Formula  Case  Method  Remark  Enthalpy at 298 K relative to the separated reactants [kJ/mol]
the reactant complex of the gas-phase abstraction Ga(C2H5)3 + NH2 → Ga(C2H4)(C2H5)2 + NH3  doublet  PW6B95-D3(BJ)//ωB97X-D3(BJ)  not checked against measurements  -124.5
pre-reaction complex of the gas-phase insertion IrCl3 + SiF2 → Ir(SiClF2)Cl2  triplet  PBE0-D3(BJ)//ωB97X-D3(BJ)  not checked against measurements; strong spin-orbit coupling is left out  -199.6
product complex for the gas-phase protonolysis reaction Rh(CH2CHCH2)3 + CH3CH2OH → Rh(CH2CHCH2)2(CH3CH2O) + CH3CHCH2  singlet  PW6B95-D3(BJ)//ωB97X-D3(BJ)  not checked against measurements  -6.7
reactant complex (RC) of the protolysis Ga(C2H5)(CH3O)2(g) + CH3OH(g) → Ga(CH3O)3(g) + C2H6(g)  singlet  r²SCAN-D4//ωB97X-D3(BJ)  not checked against measurements  -68.7
product complex of the gas-phase protolysis Ni(CH2CHCH2)Cp + CH3SH → Ni(CH2CHCH2)(CH3S) + CpH  singlet  ωB97M-V//ωB97X-D3(BJ)  not checked against measurements  10.5
intermediate of the gas-phase ligand exchange Sc(Me-amd)3 + AlH3 → ScH(Me-amd)2 + AlH2(Me-amd)  singlet, with both the old and the new bonds; Me-amd: N,N'-dimethylacetamidinate  r²SCAN-D4//ωB97X-D3(BJ)  not checked against measurements  -168.4
reactant complex of the gas-phase oxidative addition Ir(Me-amd)(CO)2 + N2H4 → Ir(Me-amd)(NH2)2(CO)2  singlet; Me-amd: N,N'-dimethylacetamidinate  ωB97M-V//ωB97X-D3(BJ)  not checked against measurements  -25.1
product complex of the gas-phase ligand exchange In(CH3)3 + Al(N(CH3)2)3 → In(N(CH3)2)(CH3)2 + Al(N(CH3)2)2(CH3)  singlet  r²SCAN-D4//ωB97X-D3(BJ)  not checked against measurements  -177.5
reactant complex (RC) of the protolysis Si(OCH3)2(OH)2(g) + H2O(g) → Si(OCH3)(OH)3(g) + CH3OH(g)  singlet  PW6B95-D3(BJ)//ωB97X-D3(BJ)  not checked against measurements  -28.2
intermediate of the gas-phase ligand exchange Sc(MeCp)3 + Al(CH3)3 → Sc(MeCp)2(CH3) + Al(MeCp)(CH3)2  singlet, with both the old and the new bonds  PW6B95-D3(BJ)//ωB97X-D3(BJ)  not checked against measurements  -49.6
the reactant complex of the gas-phase abstraction Ni(tmeda)Cl2 + Cl → Ni(CH3N(CH2)CH2CH2N(CH3)CH3)Cl2 + HCl  doublet; tmeda: tetramethylethylenediamine  r²SCAN-D4//ωB97X-D3(BJ)  not checked against measurements; spin-contaminated  -146.0
product complex for the gas-phase ligand-exchange reaction GaF3 + In(CH3)3 → Ga(CH3)F2 + In(CH3)2F  singlet  PW6B95-D3(BJ)//ωB97X-D3(BJ)  not checked against measurements  -255.6
reactant complex of the gas-phase abstraction Cu(P(CH3)3)(acac) + CH3 → Cu(P(CH2)(CH3)2)(acac) + CH4  doublet; acac: acetylacetonate  r²SCAN-D4//ωB97X-D3(BJ)  not checked against measurements  -65.7
product complex for the gas-phase protonolysis reaction ReF6 + N2H4 → Re(NH2NH)F5 + HF  doublet  ωB97M-V//ωB97X-D3(BJ)  not checked against measurements; spin-contaminated; strong spin-orbit coupling is left out  -127.9
reactant complex (RC) of the protolysis Sc(CH3O)Br2(g) + CH3OH(g) → Sc(CH3O)2Br(g) + HBr(g)  singlet  ωB97M-V//ωB97X-D3(BJ)  not checked against measurements  -125.1
intermediate of the gas-phase protolysis Si(CH3)3(N(CH3)2) + HBr → SiBr(CH3)3 + HN(CH3)2  singlet, whose only reacting bonds are the old Si-N and the new H-N  ωB97M-V//ωB97X-D3(BJ)  not checked against measurements  -64.4
product complex for the gas-phase ligand-exchange reaction MoI4 + Zn(C2H5)2 → Mo(C2H5)I3 + Zn(C2H5)I  triplet  PW6B95-D3(BJ)//ωB97X-D3(BJ)  not checked against measurements  -142.8
intermediate of the gas-phase protolysis Ru(Me-amd)2(CO)2 + HCl → Ru(Me-amd)Cl(CO)2 + HMe-amd  singlet, whose only reacting bonds are the old Ru-N and the new H-N; HMe-amd: N,N'-dimethylacetamidine, Me-amd: N,N'-dimethylacetamidinate  PW6B95-D3(BJ)//ωB97X-D3(BJ)  not checked against measurements  -32.7
the reactant complex of the gas-phase abstraction Zn(C2H5)2 + Cl → Zn(CH3CH)(C2H5) + HCl  doublet  ωB97M-V//ωB97X-D3(BJ)  not checked against measurements  -206.1
the product complex of the gas-phase ligand exchange TaI5 + Al(N(CH3)2)3 → Ta(N(CH3)2)I4 + Al(N(CH3)2)2I  singlet  ωB97M-V//ωB97X-D3(BJ)  not checked against measurements  -142.0
intermediate in the gas-phase ligand-exchange reaction WOF4 + AlI3 → WOF3I + AlFI2  singlet, with both the old and the new bonds, off the path  PBE0-D3(BJ)//ωB97X-D3(BJ)  not checked against measurements  -76.7
reactant complex (RC) of the protolysis InF2I(g) + HI(g) → InFI2(g) + HF(g)  singlet  ωB97M-V//ωB97X-D3(BJ)  not checked against measurements  -38.7
product complex for the gas-phase ligand-exchange reaction W(CH3)3Cl3 + Al(CH3)3 → W(CH3)4Cl2 + Al(CH3)2Cl  singlet  PW6B95-D3(BJ)//ωB97X-D3(BJ)  not checked against measurements  -136.4
reactant complex of the gas-phase protolysis Pt(CH3)2Cp(OH) + H2O → Pt(CH3)Cp(OH)2 + CH4  singlet  PBE0-D3(BJ)//ωB97X-D3(BJ)  not checked against measurements  -45.5